Computed values

[RPBE//rev-vdW-DF2] CHCHCHCHCH* + O* → CHCHCCHCH* + OH* on Ni(111) (remark: not checked against measurements): reaction energy with each species adsorbed separately = 0.02 eV
[HSE06-D3(BJ)//r²SCAN+rVV10] amorphous MoO₃ slab with a surface OH density of 4.1 per nm², modeling the native oxide on molybdenum, reaction OH* + Hacac → acac* + H2O (Hacac = acetylacetone (enol)), supercell area of 1.46 nm² (remark: not checked against measurements; one patch of a glass that a learned potential made): E(adsorbed products) − E(separated reactants) = -0.56 eV, overall reaction energy, separated reactants to separated products = 0.66 eV, net reaction energy with reactants and products at infinite separation and the surface annealed = -0.20 eV, desorption energy of the gaseous by-product = 1.22 eV
[r²SCAN+rVV10//rev-vdW-DF2] the reaction SiH2I* → SiHI* + H* on Si-terminated ZrSi2(021) (axes c < a < b) (remark: not checked against measurements): reaction energy with each species adsorbed separately = -0.44 eV
[optB88-vdW//rev-vdW-DF2] NH₃* + Br* -> NH₂* + HBr* step on the Si-terminated C54-TiSi₂(111) slab (remark: not checked against measurements): reaction energy with each species adsorbed separately = 0.84 eV
[r²SCAN+rVV10//rev-vdW-DF2] SiF₃(ads) → SiF₂(ads) + F(ads) on the Ir(111) surface (remark: not checked against measurements): reaction energy with each species adsorbed separately = 1.14 eV
[rev-vdW-DF2//r²SCAN+rVV10] GaN(0001) with three OH and one H₂O per four top-layer Ga atoms, one on each, etch step *Ga + *OH + HI(g) → *Ga-I + H2O(g) (HI turning OH into H2O), cell area 1.05 nm² (remark: not checked against measurements; the polar slab has an unscreened field; the surface is metastable, as it has a lower form): overall reaction energy, separated reactants to separated products = -0.57 eV
[r²SCAN+rVV10//rev-vdW-DF2] elementary step Zn(C₂H₅)₂F* + * → Zn(C₂H₅)F* + C₂H₅* on Mo(110) (remark: this method puts whole depositions too far uphill; a bond is so stretched that an adsorbate may be little more than its pieces): reaction energy with each species adsorbed separately = -0.67 eV
[rev-vdW-DF2] elementary step CH₂CO* + * → CH₂* + CO* on Ru(101̄1) (remark: not checked against measurements): reaction energy with each species adsorbed separately = -0.52 eV